Computed values

We ran DFT-r2SCAN on the (10-10) surface of Sr2CaO3 (space group P-3m1) (9.2 Å film) and found that its surface energy σ is 1.71 J/m^2.

We ran DFT-PBEsol on the (010) surface of Pd2Ni3GeSi3 (space group Amm2) (10.7 Å film) and found that its computed VBM–CBM gap is 0.00 eV.

We ran rev-vdW-DF2 on Te-site As (next to 1 Ag, 1 Cu and 2 In) in tetragonal In4CuAg3Te8 (space group P-4, No. 81) (1 in 16) and found that its computed electronic gap between occupied and empty levels is 0.000 eV.

We ran DFT-PBEsol on the (110) surface of Mg13Mn (space group C2/m) (14.2 Å film) (remark: not the ground state) and found that its surface energy σ is 0.74 J/m^2.

When Zr substituting for La in LaRuAsO (space group P4/nmm) (25% Zr) is calculated with BEEF-vdW, the mean density of states in a window of roughly ±0.4 eV centred on E_F is 0.266 states/eV per atom.

We ran DFT-PBEsol on tetragonal BiLaO4 (space group I41/a, No. 88) and found that its orientationally averaged effective hole mass (harmonic average) is 2.890 m0.

We ran DFT-PBEsol on the (010) face of monoclinic Fe2YLaCGe2 (space group Cm, No. 8) (8.0 Å film) and found that its work function Φ is 3.89 eV.

We ran OFR2 on the (001) face of monoclinic AuPd2 (space group C2/c, No. 15) (6.9 Å film) (remark: doubtful: it includes the strain energy of another functional's geometry) and found that its surface energy σ is 1.33 J/m^2.

When the (110) surface of HfSiO4 (space group I41/amd) (7.0 Å film) is calculated with vdW-DF-C09, the computed VBM–CBM gap is 4.23 eV. Measurements on bulk HfSiO4 (amorphous) find a band gap of 6.0 eV.

We ran RPA@r2SCAN on orthorhombic CdMgB4 (space group Pmmm, No. 47) and found that its MgB2–CdB2 mixing energy (P6/mmm endmembers as reference) is 15.00 meV per atom.

When Ga-site Si (site 1 of 3) in orthorhombic Ga3In3As2Sb4 (space group Pmm2, No. 25) (1 in 6) is calculated with DFT-PBEsol (remark: doubtful), the substitutional energy is 1.02 eV.

When cubic cerium monoxide (CeO) (space group Fm-3m, No. 225) is calculated with HSE03, the computed VBM–CBM gap is 0.00 eV.